Calculated properties

Q: What does r²SCAN+rVV10 give for ZrBa$_{4}$As$_{4}$ (#218)?
A: The bulk modulus is 41 GPa.

Task: estimate the r²SCAN+rVV10, against HSE06's band edges result for a Ge-for-Te substitution (GeTe) in ZnMgTe$_{2}$ (#115).
Answer: defect's donor level, below the conduction-band bottom 2.23 eV, defect's acceptor level, above the valence-band top 1.09 eV and defect's deepest level, from the nearer band edge 1.09 eV

Task: estimate the r²SCAN result for a single nickel impurity atom in NiZr$_{15}$Si$_{16}$ (#8) (remark: with the Ni on Si).
Answer: heat of solution of the dopant -0.44 eV, heat of solution of the dopant at saturation 0.47 eV, change of volume by one atom of the dopant -0.3 Å³ and binding energy of the dopant with a vacancy -0.72 eV

Q: What does r²SCAN give for the MnHfSi(101) surface (#62) (remark: on (101), with the saddle 0.32 eV below the gas)?
A: The barrier to splitting gaseous H2 in r2SCAN is 0 eV.

Task: estimate the HSE06 result for CsBF$_{4}$ (#62).
Answer: calculated least direct gap 10.26 eV

Q: What does r²SCAN give for the IrCo(001) surface (#51)?
A: The surface energy is 2.51 J/m².

Q: What does r²SCAN+rVV10 give for Hf3Te (P4/nmm)?
A: The volume is 23.8 Å³ per atom.

Task: estimate the r²SCAN+rVV10 result for the GaLaTe$_{2}$(010) surface (#26).
Answer: surface energy 0.33 J/m²

Task: estimate the r²SCAN+rVV10 result for defect chalcopyrite HgAl2Se4 (I-4).
Answer: density 5.30 g/cm³, energy above competing phases -30 meV/atom and cohesive energy 3.53 eV/atom
Experiment gives HgAl2Se4 (spinel, Fd-3m) a density of 6.06 g/cm³ (metastable high-pressure phase, X-ray density).

Task: estimate the r²SCAN result for CoNi6Al (P4/mmm).
Answer: density 8.42 g/cm³, energy above competing phases 14 meV/atom, cohesive energy 4.73 eV/atom and states at Fermi level 0.68 per eV per atom

Q: What does derived from HSE06, and from the study of doping limits (r²SCAN, against HSE06's band edges) give for AlGaN$_{2}$ (#156)?
A: The span between the two doping limits is 4.38 eV.

Task: estimate the the study of a defect (r²SCAN, against HSE06's band edges) result for a Si interstitial defect (Si$_\text{i}$) in cubic In$_{2}$O$_{3}$.
Answer: defect's formation energy in mid-gap, under the growth that favours it -1.14 eV and interstitial's formation energy in mid-gap, from its element -4.19 eV

Task: estimate the DD-r²SCANH with spin-orbit coupling result for HgZn4S5 (I-4).
Answer: calculated band gap 3.01 eV

Task: estimate the r²SCAN result for β-CrHgO$_{4}$.
Answer: energy of formation -1.32 eV per atom

Q: What does B3LYP give for W$_{8}$LuBa$_{7}$O$_{32}$ (#82)?
A: The energy of formation is -2.87 eV per atom.

Task: estimate the r²SCAN result for the Ga$_{20}$La$_{12}$O$_{47}$S(-111) surface (#1).
Answer: surface energy 1.10 J/m²